Calculated properties

Q: What does DFT (PBE) give for TiTaMoAl9 (Fmm2, No. 42)?
A: The DOS within ~0.4 eV of EF is 0.265 states/eV per atom.

Q: What does DFT-LDA give for SiCl3 (C2/m) (+6.75% shear strain between [010] and [100]) (remark: without LO-TO splitting)?
A: The ω_max(Γ) is 619 cm^-1.